Simulation summary

Sn4Ge3Si3 [Imm2] | PBEsol | ΔE_f 0.1 eV per atom
CaMg2Cu3 [P4/mmm, no. 123] | WC (remark: doubtful: it includes the strain energy of another functional's geometry) | ΔE_f 0.0 eV per atom
PdAu2In [P4/mmm, no. 123] | vdW-DF-C09 | ΔE_f -0.3 eV per atom
Zr2VMoGa2 [P-4m2, no. 115] | PET-OMat-S (machine-learned potential) | ΔE_f -0.4 eV per atom
Li2GaScO4 [P2/m, no. 10] | HSE06 | ΔE_f -2.5 eV per atom
Sn2Ge4Se2TeS3 [Cm, no. 8] | optB86b-vdW (remark: doubtful: it includes the strain energy of another functional's geometry) | ΔE_f -0.4 eV per atom
Mg2ZnO3 [Immm, no. 71] | PBEsol | ΔE_f -1.9 eV per atom
La3Fe2Au2 [C2/m] | PET-OMat-S (machine-learned potential) | ΔE_f -0.4 eV per atom
LaInS2 [Amm2, no. 38] | r²SCAN | ΔE_f -1.7 eV per atom
Mg2GeO4 [P-3m1] | PBEsol | ΔE_f -2.4 eV per atom
Ba4ZnCd3Sn4 [Imm2, no. 44] | r²SCAN | ΔE_f -0.7 eV per atom
Ta2NbOs3Rh6 [C2/m, no. 12] | PET-OMAD-S (machine-learned potential) | ΔE_f -0.4 eV per atom
MgGa2HfO6 [R3] | AM05 (remark: doubtful: it includes the strain energy of another functional's geometry) | ΔE_f -2.5 eV per atom
RbCdP [P4/nmm, no. 129] | optPBE-vdW | ΔE_f -0.4 eV per atom
Cd2Mg3S3Se2 [R3m, no. 160] | LDA | ΔE_f -1.1 eV per atom
Y6Hg2AlIn3 [I4mm] | r2SCAN-L (remark: doubtful: it includes the strain energy of another functional's geometry) | ΔE_f -0.5 eV per atom
WNbFe [Imma, no. 74] | AM05 (remark: doubtful: it includes the strain energy of another functional's geometry) | ΔE_f 0.2 eV per atom
Ni2AgAl3 [P4/mmm, no. 123] | HSE06 (remark: doubtful: it includes the strain energy of another functional's geometry) | ΔE_f -0.5 eV per atom
BaAg2SnTe4 [I222, no. 23] | r2SCAN+D3(BJ) | ΔE_f -0.6 eV per atom
RbNa2BN2 [I4/mmm, no. 139] | PBEsol | ΔE_f -0.5 eV per atom
PdAgN2 [P6_3/mmc, no. 194] | r2SCAN+rVV10 | ΔE_f 1.0 eV per atom
Ca2MgBiAs [Cmc2_1, no. 36] | OFR2 | ΔE_f -1.0 eV per atom
Hf3S2SeTe3 [R3, no. 146] | r2SCAN+D3(BJ) | ΔE_f -1.4 eV per atom
SnPtS2Se2 [C2, no. 5] | PBEsol | ΔE_f -0.2 eV per atom